First-principles data

Within optPBE-vdW, V2Cr3Fe (R-3m) is found to have a density of states within about 0.2 eV of the Fermi level of 1.601 states/eV per atom.

BiCrCl6 (C2) (on the lattice of BiCrBr6) was studied in HSE06 hybrid DFT, where its net magnetic moment equals 0.38 μB per atom.